Calculated properties

trigonal ScAgSe$_2$ (P3m1), lattice parameters set to ScAgS$_2$ values
functional: TPSSh
theoretical band-gap energy: 1.47 eV

IrO2 (P42/mnm), -1.5% uniaxial strain along [001]
functional: DFT (PBEsol)
average DOS within approximately ±0.2 eV of the Fermi level: 0.468 states/eV per atom
ħω_p (directional average): 3.957 eV
Drude ħω_p (ab-plane component): 4.307 eV
bare c-axis plasma frequency ω$_p$,c: 3.144 eV
orientation-averaged ρλ product: 11.85 10⁻¹⁶ Ω m²
ab-plane ρ × λ: 10.44 10⁻¹⁶ Ω m²

MgCu3B (Amm2)
functional: MACE-MPA-0 (machine-learned potential)
minimum optical phonon frequency ω$_{min}$ at the Γ point (imaginary modes negative): 64.36 1/cm

tetragonal Y$_2$ZnSb$_4$ (P$\bar{4}$m2)
functional: PET-OMAD-S (machine-learned potential)
elastic modulus C$_{44}$: 38.05 GPa
Poisson's ratio (Voigt–Reuss–Hill average): 0.264
v$_L$ (polycrystal): 3.999 km/s
polycrystalline shear wave velocity: 2.263 km/s
Debye temperature from elastic wave velocities: 255.2 K

YLiSTe (R-3m)
functional: PET-OMat-S (machine-learned potential)
volume per atom: 25.2 A^3/atom

triclinic Cs$_2$Sb$_2$STe$_2$Se (P1)
functional: r2SCAN meta-GGA
electron effective mass m*: 0.76 mₑ

ordered TiTa₀.₅Nb₀.₅Cu₄ (C2/m, No. 12)
functional: DFT-LDA
average DOS within approximately ±0.4 eV of the Fermi level: 0.453 states/eV per atom

rhombohedral LiBiS$_2$ (R$\bar{3}$m)
functional: r2SCAN meta-GGA
volume per atom: 21.4 A^3/atom